Calculated properties

At the transition-state theory on optB88-vdW//r2SCAN+rVV10 (no better than guessing on published processes) level, the initial uptake of tris(tert-butoxy)(hydroxy)silane with no inhibitor on bare W(110) against amorphous Si3N4 having 4.3 NH2 and 4.3 NH sites per nm² (at 10 Pa precursor) (remark: r2SCAN+rVV10 missed its lab check on sticking probabilities; first steps on ideal surfaces, not a film's selectivity; one patch of a glass that a learned potential made; the limits are for a further step that takes 1 s or no time; the slab has a lower form; this approach missed its lab check on selectivity; uptake on Si3N4 may be too low) shows a lower limit of log10 of the uptake rate on W(110) over that on Si3N4 (250 °C) of 0.1, a lower limit of log10 of the uptake rate on W(110) over that on Si3N4 (350 °C) of 0.6, a upper limit of log10 of the uptake rate on W(110) over that on Si3N4 (250 °C) of 1.1 and a upper limit of log10 of the uptake rate on W(110) over that on Si3N4 (350 °C) of 4.1.